Simulation summary

Q: What does LDA give for Fe2 Ni1 Pt1 (space group Pmmm, #47) ((010)-plane biaxial strain: -0.8%)?
A: The calculated band gap is 0.0 eV.

Q: What does WC give for double perovskite Ba2YBiO6?
A: The calculated direct band gap is 1.915 eV.